{"compound": "ordered CaInSb0.75As0.25", "space_group": "R3m, #160", "method": "DFT (PBEsol)", "electron band mass [mₑ]": 0.72}